a shorted capacitor of polar (Pca21) Hf0.5Zr0.5O2 (001) between Ta-ended TaC(111) electrodes (8 cation planes thick, ordered alloy, rock-salt TaC strained to fit the film, abrupt single-domain model, polarization counted from cubic fluorite, polarized from bottom to top, with one O moved from the film's outermost layer into the electrode at the bottom interface, one per 79 Å², neutral cell, planes counted from the interface that the polarization points away from) was studied in r2SCAN+rVV10 (remark: not checked against measurements), where its out-of-plane polar cation–anion displacement in cation layer 2 equals 0.29 Å, its out-of-plane polar cation–anion displacement in cation layer 3 equals 0.31 Å, its out-of-plane polar cation–anion displacement in cation layer 4 equals 0.31 Å, its out-of-plane polar cation–anion displacement in cation layer 5 equals 0.31 Å, its out-of-plane polar cation–anion displacement in cation layer 6 equals 0.32 Å and its out-of-plane polar cation–anion displacement in cation layer 7 equals 0.31 Å.